DFT results

| Compound | Case | Functional | Remark | Result |
|---|---|---|---|---|
| elementary step AlH2I* + * → AlHI* + H* on Al3Ta(110) with Al termination | - | optB88-vdW//rev-vdW-DF2 | the same calculation in rev-vdW-DF2 missed its lab check; the top lies below the separated reactants or products | activation barrier from the adsorbed reactant 0.56 eV; energy of the transition state relative to the gas-phase reactant -1.66 eV |
| Si4O5N2 glass | one CO2 molecule, solute at rest in its lowest-energy site in one amorphous cell, centred 2.87 Å from the nearest atom of the solute-free host, minimum solute–host separation r(C–O) = 2.86 Å | r²SCAN+rVV10 | a learned potential made the glass; for the intact gas, which may also react with the glass | harmonic wavenumber of the guest with the glass held still (highest mode) 2400 cm-1; harmonic wavenumber of the guest with the glass held still (2nd highest mode) 1350 cm-1; harmonic wavenumber of the guest with the glass held still (3rd highest mode) 640 cm-1; harmonic wavenumber of the guest with the glass held still (4th highest mode) 630 cm-1; harmonic wavenumber of the guest with the glass held still (5th highest mode) 140 cm-1; harmonic wavenumber of the guest with the glass held still (6th highest mode) 110 cm-1 |